| crystal | space group | functional | hole mass (harmonic mean over directions) [m_e] |
|---|---|---|---|
| LaScAl2O6 | R32, No. 155 | DFT-PBEsol | 0.994 |